Calculated properties

An In atom (bonded to 5 O; 3.82 Å from the defect) at an O vacancy (charge +2; the missing O was bonded to 2 In and 2 Ga; nearest metals In at 2.3 Å, Ga at 2.5 Å, In at 2.6 Å, Ga at 3.0 Å and Ga at 3.3 Å) in amorphous InGaZnO4 of low density (5.53 g/cm³) was studied in HSE06 on r2SCAN geometries (remark: such values missed their lab check, which had only other elements; a learned potential made the glass), where its quadrupole coupling C_Q of ¹¹⁵In equals -263 MHz.